Calculated properties

1. rock-salt manganese sulfide, in the unit cell of CdS: DFT (LDA) magnetic moment 2.5 μB/atom
2. VFe2Co (P4/mmm), -1.5% uniaxial strain along [100]: DFT (LDA) (remark: doubtful) magnetic moment 1.1 μB/atom